DFT results

[r2SCAN ΔSCF] amorphous form of InGaZnO4, Zn atom (with a share of the trapped electrons; neighbours O at 2.02, 2.04 and 2.05 Å; nearest metal In at 2.52 Å; 3.48 Å from the defect) at interstitial H (charge -1; as a hydroxyl; nearest metals Zn at 2.6 Å, Ga at 2.7 Å, In at 2.7 Å, Zn at 2.8 Å and Ga at 2.8 Å) (remark: not checked against measurements; a learned potential made the glass; metals trap two of the electrons, and in HSE06 such forms are almost never as stable as charge +1; without the cell's charged background, about 0.2 eV higher per unit of positive charge): XPS chemical shift ΔE_b of the Zn 2p level relative to its mean in the defect-free film = 0.23 eV